DFT results

We ran rev-vdW-DF2 on solid Al(C4H11N)(StBu)3 (C4H11N has SMILES CCN(C)C) (molecular crystal, orthorhombic, Pbca, Z = 8) and found that its mean Al-S bond length is 2.258 Å, its mean Al-N bond length is 2.057 Å, its shortest intermolecular C-H contact is 2.73 Å, its shortest intermolecular H-H contact is 2.19 Å and its shortest intermolecular C-C contact is 3.49 Å.